DFT results

Crystal & Symmetry & Method & Result \\
\hline
Cu3 P1 S3 Se1 & Pmn2$_1$ & r2SCAN+rVV10 & density 4.66 g/cm³; energy above competing phases 9 meV/atom; cohesive energy 3.81 eV/atom \\
Ag4 Tm1 Zn1 & Cmc2$_1$ & r2SCAN & density 10.08 g/cm³; energy above competing phases 15 meV/atom; states at Fermi level 0.46 per eV per atom \\